Simulation summary

Q: What does DFT (r2SCAN) give for LaLuF6 in P2_1/m (spin-paired calculation)?
A: The mass density is 6.89 g/cm³ and the energy of cohesion is 6.12 eV per atom.

Q: What does DFT (r2SCAN) give for YTc2 in P63/mmc?
A: The magnetic moment per atom is 0.00 Bohr magnetons per atom.